r2SCAN-L run on cubic Li3Nb4O12Sr (space group #204), neutral Sr antisite on the Li site, 40-site supercell finished: density of states within about 0.4 eV of the Fermi level = 0.185 states/eV per atom
DFT (r2SCAN) run on Sc6PtSe2 (space group P-62m) finished: volume = 20 Å³/atom
DFT (r2SCAN) run on tetragonal NbTa2W5(100) slab (space group #139), t_film = 9.0 Å finished: surface energy = 3.2 J/m2
DFT (r2SCAN) run on trigonal As2CaLaPd2 (space group #164), neutral Pd-site vacancy, 24-site supercell finished: mean outward shift of the defect site's first shell of neighbours = -0.016 Å, largest shift of a host atom = 0.043 Å
DFT (r2SCAN) run on orthorhombic Al3Cu3Ti2 (space group #47) finished: density of states within about 0.4 eV of the Fermi level = 0.685 states/eV per atom
DFT (PBEsol) run on orthorhombic CoCrP (space group #62) finished: density of states within about 0.4 eV of the Fermi level = 1.027 states/eV per atom, spin polarisation near the Fermi level = 21.14 %, largest spin moment on one atom = 1.137 μB
PET-MAD-S 1.6 (machine-learned potential) run on monoclinic FeHf2Si2 (space group #12), As at the Si position (next to 1 Fe, 7 Hf and 1 Si), on 1 of 12 sublattice sites finished: substitution energy = -0.1 eV
DFT (r2SCAN) run on WRhPt (space group Imm2) finished: volume = 15 Å³/atom
EAM (force field) run on rhombohedral Al2Ti3W3 (space group #155) finished: lowest optical phonon at the zone centre (negative if imaginary) = 106.2 cm⁻¹
vdW-DF3-opt1 run on trigonal C2In2TaTi3(11-20) slab (space group #156), t_film = 6.2 Å finished: density of states within about 0.2 eV of the Fermi level = 0.730 states/eV per atom
DFT (r2SCAN) run on Zn3Ta2NbF18 (space group Immm) finished: volume = 16 Å³/atom
DFT (r2SCAN) run on trigonal BaGa2MgZn2 (space group #164) finished: formation energy = -0.3 eV/atom
DFT (r2SCAN) run on tetragonal Ni2SbZr2 (space group #127) finished: density of states within about 0.2 eV of the Fermi level = 0.438 states/eV per atom
HSE06+D3(BJ) run on TaMo3S7Se (space group P3m1), P substituting for Se, 1 in 4 finished: substitution energy = 1.6 eV
SevenNet-l3i5 (machine-learned potential) run on hexagonal Al3MnSi2Zr3 (space group #189) finished: formation energy = -0.7 eV/atom
DFT (LDA) run on Cr3CN (space group Cmcm), P substituting for N, 1 in 6 (remark: doubtful: it includes the strain energy of another functional's geometry) finished: substitution energy = 3.7 eV
MACE-MPA-0+D3(BJ) (machine-learned potential) run on orthorhombic In2SSe (space group #31) finished: shear modulus (Hill average) = 17.59 GPa, Young's modulus (Hill average) = 43.85 GPa, Poisson's ratio (Hill average) = 0.246
DFT (PBEsol) run on cubic MgO2, Cd at the Mg position, on 1 of 16 sublattice sites finished: substitution energy = 3.9 eV
DFT (PBEsol) run on cubic AuMn2S4 (space group #227), Bi at the Au position, on 1 of 4 sublattice sites finished: density of states within about 0.4 eV of the Fermi level = 0.622 states/eV per atom, spin polarisation near the Fermi level = -64.00 %, net spin moment of the cell = 18.02 μB, largest spin moment on one atom = 2.247 μB
hybrid DFT (HSE06) run on Mn3Co (space group P63/mmc), (0001) surface, 3.9 Å film finished: calculated band gap = 0.0 eV
PET-MAD-S 1.6 (machine-learned potential) run on MgNbRuAl (space group F-43m) finished: volume = 16 Å³/atom
DFT (LDA) run on tetragonal Au2In2SbSn (space group #115) finished: density of states within about 0.4 eV of the Fermi level = 0.408 states/eV per atom
r2SCAN+rVV10 run on rhombohedral S2SrTl2 (space group #166) finished: bulk modulus = 29 GPa
hybrid DFT (HSE06) run on trigonal Ge2Nb (space group #153), Au at the Ge position, on 1 of 18 sublattice sites finished: density of states within about 0.4 eV of the Fermi level = 0.262 states/eV per atom